Calculated properties

Q: What does r2SCAN+U+rVV10 shifted to the HSE06 gap give for Cl14 K6 V3 (P3, #143)?
A: The n(0) is 1.70, the ion-clamped dielectric constant is 2.88, the RI at 589 nm is 1.70, the zero-frequency electronic birefringence Δn(0) is 0.020, the birefringence at 589 nm is 0.001 and the lowest photon energy with direct absorption coefficient α_dir ≥ 1 μm⁻¹ is 1.40 eV.

Task: estimate the r2SCAN shifted to the HSE06 gap result for Bi1 Cu1 S3 (Pnma, #62).
Answer: n(0) 3.64, ion-clamped dielectric constant 13.3, RI at 589 nm 3.40, zero-frequency electronic birefringence Δn(0) 1.150, birefringence at 589 nm 0.629 and lowest photon energy with direct absorption coefficient α_dir ≥ 1 μm⁻¹ 1.13 eV

Q: What does r2SCAN+U shifted to the HSE06 gap give for Li4 Mn3 O7 (P-1, #2)?
A: The n(0) is 2.12, the ion-clamped dielectric constant is 4.50, the RI at 589 nm is 2.21, the zero-frequency electronic birefringence Δn(0) is 0.235, the birefringence at 589 nm is 0.262 and the Abbe number is 17.

Q: What does r2SCAN+rVV10 shifted to the HSE06 gap give for Cs2NaInP2 (Ibam)?
A: The n(0) is 2.55, the ion-clamped dielectric constant is 6.52, the RI at 589 nm is 2.93, the zero-frequency electronic birefringence Δn(0) is 0.139, the birefringence at 589 nm is 0.271 and the lowest photon energy with direct absorption coefficient α_dir ≥ 1 μm⁻¹ is 2.25 eV.